First-principles data

crystal; symmetry; system; method; remark; result
beta-Ga₂O₃; #12; magnesium–silicon defect pair (Mg_Ga–Si_Ga); DFT (r2SCAN); -; "binding energy (positive if they attract) (Mg_Ga(0) + Si_Ga(+1) → Mg_Ga–Si_Ga(+1)) 0.19 eV; binding energy (positive if they attract) (Mg_Ga(-1) + Si_Ga(+1) → Mg_Ga–Si_Ga(0)) 0.50 eV"
diamond cubic Si; #227; selenium–nitrogen defect pair (Se_Si–Nᵢ); hybrid DFT (HSE06); -; binding energy (positive if they attract) (Se_Si(+1) + N_i(0) → Se_Si–N_i(+1)) 1.69 eV
ferroelectric orthorhombic HfO₂; -; tantalum–hydrogen defect pair (Ta_Hf–Hᵢ); PBE0; "some electrons of Ta_Hf–H_i(-6) may be the host's own; Ta_Hf–H_i(-6) may not be converged; some electrons of Ta_Hf(-5) may be the host's own; Ta_Hf(-5) may not be converged"; binding energy (positive if they attract) (Ta_Hf(-5) + H_i(-1) → Ta_Hf–H_i(-6)) 0.10 eV
zinc-blende GaAs; #216; arsenic–copper defect pair (As_Ga–Cu_Ga); hybrid DFT (HSE06); -; "binding energy (positive if they attract) (Fermi level at the valence band's top) 0.60 eV; binding energy (positive if they attract) (Fermi level at mid-gap) 1.03 eV; binding energy (positive if they attract) (Fermi level at the conduction band's bottom) 0.17 eV; binding energy (positive if they attract) (between neutral defects) 1.89 eV"
A-La₂O₃; -; yttrium–vacancy defect pair (Y_La–Va_O); PBE0; -; "binding energy (positive if they attract) (Y_La(0) + v_O(+2) → Y_La–v_O(+2)) 0.39 eV; binding energy (positive if they attract) (Y_La(0) + v_O(+1) → Y_La–v_O(+1)) 0.13 eV; binding energy (positive if they attract) (Y_La(0) + v_O(0) → Y_La–v_O(0)) 0.12 eV; binding energy (positive if they attract) (Y_La(0) + v_O(-2) → Y_La–v_O(-2)) 0.05 eV"
α-SnO; P4/nmm; Na on Sn's site next to Na on Sn's site; hybrid DFT (HSE06); -; binding energy (positive if they attract) (Na_Sn(-1) + Na_Sn(-1) → Na_Sn–Na_Sn(-2)) -0.15 eV
diamond-cubic Ge; Fd-3m; Si on Ge's site next to Si on Ge's site; DFT (r2SCAN); -; binding energy (positive if they attract) (Si_Ge(0) + Si_Ge(0) → Si_Ge–Si_Ge(0)) 0.00 eV
wurtzite ZnO; -; nitrogen–sulfur defect pair (N_O–S_O); DFT (r2SCAN); N_O–S_O can rearrange into a lower defect; "binding energy (positive if they attract) (N_O(+1) + S_O(0) → N_O–S_O(+1)) 0.18 eV; binding energy (positive if they attract) (N_O(0) + S_O(0) → N_O–S_O(0)) 0.19 eV; binding energy (positive if they attract) (N_O(-1) + S_O(0) → N_O–S_O(-1)) 0.00 eV"